First-principles data

| crystal | symmetry | system | method | net Bader charge on P in the ground state [e] | Bader charge difference Δq of P (defective minus pristine crystal) [e] |
|---|---|---|---|---|---|
| 3C-gallium phosphide | - | silver incorporated on the gallium sublattice (AgGa), charge -2, atom: P with 3 Ga at 2.30 to 2.31 Å and 1 Ag at 2.43 Å, 2.4 Å from the defect | r²SCAN | -0.72 | 0.08 |
| cubic indium phosphide | F-43m | yttrium incorporated on the indium sublattice (YIn), charge 0, atom: P with 3 In at 2.55 Å and 1 Y at 2.68 Å, 2.7 Å from the defect | r²SCAN | -1.07 | -0.25 |